{"formula": "ordered Ba₀.₅Sr₀.₅Pt₂Sn", "sg": "P6̄m2", "xc": "r2SCAN meta-GGA", "interband ε2 (3 eV)": 5.5, "interband ε2 (5 eV)": 5.8}
{"formula": "Ti₂CrIr", "sg": "P4/mmm", "xc": "r2SCAN meta-GGA", "interband ε2 (3 eV)": 25, "interband ε2 (5 eV)": 12}